Q: What does r²SCAN give for Ca₃RhCu in #59?
A: The real dielectric function ε1(633 nm) is -2.9 and the imaginary part of the dielectric function at 633 nm is 13.

Task: estimate the r²SCAN result for WPd₂Pt₃ in #10.
Answer: volume 15.1 Å³ per atom

Q: What does r²SCAN give for Ca4Cu2Zn3 in C2/m?
A: The C44 is 20.0 GPa, the C55 is 18.5 GPa, the C66 is 31.8 GPa, the C15 is -3.2 GPa, the C25 is -2.8 GPa and the C35 is 7.3 GPa.

Q: What does r2SCAN+U+rVV10 give for Cs2AgCrBr6 in Fm-3m?
A: The net magnetic moment μ is 0.00 μB per atom.

Q: What does r²SCAN give for Ba₂Au₄InSi₃ in #115?
A: The Ba 5d PDOS at EF (states/eV/Ba atom) is 0.48, the Au 5d PDOS at EF (states/eV/Au atom) is 0.12, the In 5s PDOS at EF (states/eV/In atom) is 0.090, the In 5p PDOS at EF (states/eV/In atom) is 0.48 and the Si 3p PDOS at EF (states/eV/Si atom) is 0.53.

Task: estimate the HSE06 result for Li₄CuO₃ in #9.
Answer: theoretical smallest direct gap 3.16 eV

Task: estimate the r²SCAN result for Sc₂Pt₉Au in #123.
Answer: average QTAIM atomic volume of Sc 9.0 Å³, average QTAIM atomic volume of Pt 17.3 Å³ and average QTAIM atomic volume of Au 16.0 Å³

Q: What does r²SCAN give for V₂Mo in #139?
A: The n(V 3d) per atom summed over filled states is 3.9, the V 3d-band center vs. EF (occupied states) is -1.43 eV, the n(Mo 4d) per atom summed over filled states is 5.4 and the Mo 4d-band center vs. EF (occupied states) is -2.15 eV.

Task: estimate the r²SCAN result for YTi₂Al₅ in #139.
Answer: net magnetic moment μ 0.00 μB per atom

Q: What does r2SCAN shifted to the HSE06 gap give for RaAc₂PtO₅ in #127?
A: The lowest photon energy with direct absorption coefficient α_dir ≥ 1 μm⁻¹ is 4.05 eV, the theoretical E_onset − Eg is 0.37 eV, the lowest photon energy with direct absorption coefficient α_dir ≥ 10 μm⁻¹ is 4.16 eV, the absorption coefficient at 589 nm from direct transitions is 0.00 per μm and the photovoltaic efficiency limit of a 0.5 μm film from direct optical transitions is 0.0 %.

Task: estimate the r²SCAN result for GdSb₂O₄I in #123.
Answer: n(Sb 5p) per atom summed over filled states 1.5, Sb 5p-band center vs. VBM (occupied states) -4.52 eV, n(O 2p) per atom summed over filled states 5.0, O 2p-band center vs. VBM (occupied states) -3.91 eV, n(I 5p) per atom summed over filled states 5.4 and I 5p-band center vs. VBM (occupied states) -1.64 eV

Task: estimate the r²SCAN result for YPt₃Ga₄ in #123.
Answer: ε″ (interband, 3 eV) 8.7 and ε″ (interband, 5 eV) 6.2

Task: estimate the r²SCAN result for ScCu2Zn10 in Fmmm.
Answer: reflectivity (450 nm) 59 %, reflectivity (550 nm) 56 %, reflectivity (633 nm) 59 % and reflectivity (650 nm) 61 %

Q: What does r²SCAN give for IrO(PO₄) in #15?
A: The net magnetic moment μ is 0.16 μB per atom.

Task: estimate the r2SCAN+rVV10 shifted to the HSE06 gap result for NaAg2SbCl6 in R3.
Answer: static refractive index n(0) 2.00, high-frequency dielectric constant 3.99, RI at 589 nm 2.07, long-wavelength birefringence 0.045, birefringence (λ = 589 nm) 0.052 and Vd 19

Q: What does r²SCAN give for GdZn3 in Cmcm?
A: The volume is 18.3 Å³ per atom.